Simulation summary

compound & case & method & remark & NQCC C_Q for ¹⁷O [MHz] \\
\hline
InGaZnO$_4$ in a low-density amorphous state at 4.75 g/cm³ & O atom (bonded to 1 In and 2 Ga; 2.65 Å from the defect) at an O vacancy (charge 0; the missing O was bonded to 3 In; nearest metals In at 1.9 Å, In at 2.1 Å, In at 2.4 Å, Ga at 3.3 Å and Ga at 3.6 Å) & HSE06 on r2SCAN geometries & such values missed their lab check; a learned potential made the glass & 5.49 \\